PET-OMAD-S (machine-learned potential) predicts that the In-Sn compound InSn (space group P-3m1, no. 164) (periodic 2/2 multilayer) has a volume of 26.0 Å³/atom.
AM05 predicts that the zirconium chromium vanadium carbide ZrCrV4C2 (space group Amm2, no. 38) (periodic 1/1 multilayer) (remark: doubtful: it includes the strain energy of another functional's geometry) has an energy of formation of -0.27 eV/atom.